DFT results

| Crystal | Case | Theory | Remark | Result |
|---|---|---|---|---|
| Rh(cyclo-CCHCHCHCH)(C2H4)2* → Rh(C2H4)2* + cyclo-CCHCHCHCH* on Rh(111) | - | rev-vdW-DF2 | this method puts whole depositions too far uphill | reaction energy (each species adsorbed separately) 0.53 eV |
| (2×1)-reconstructed Si(100) surface with each dimer atom capped by a single F | etch step (*Si)CF3 → *SiF + CF2(g) (CF2 leaving; once the site has reacted with 2 F2; C in place of the reacting Si atom), supercell cross-section 1.18 nm² | RPBE//r2SCAN+rVV10 | r2SCAN+rVV10 missed its lab check on desorption; may include the relief of strain in an etched pit; other bonds change too | reaction energy (to the separated products) 0.38 eV; desorption energy of the gaseous product -0.18 eV |
| elementary step *SiH → *H + *Si on Ni(111) | - | rev-vdW-DF2 | not checked against measurements | reaction energy (each species adsorbed separately) -0.17 eV |
| amorphous Si-O-C network in which 9% of the atoms are C and none are H (model stoichiometry Si42C10O64) | reaction Si-C + HF → Si-F + H-C of one molecule with one Si-C bond, lowest obtained in a survey of bonds of the same type | rev-vdW-DF2 on r2SCAN+rVV10 geometries | the same calculation in r2SCAN+rVV10 missed its lab check on reaction energies; the glass is a bond-switching model | reaction energy (from the free gas and the empty glass, negative if favourable) -2.15 eV |